Calculated properties

r2SCAN with semicore states run on reduced-density amorphous InGaZnO₄ (ρ = 5.24 g cm⁻³), In atom (bonded to 5 O at 2.06 to 2.27 Å), sample 4, generated by quenching, no defect introduced (remark: such values missed their lab check, which had only other elements; a learned potential made the glass) finished: ¹¹⁵In quadrupolar coupling constant C_Q = -245 MHz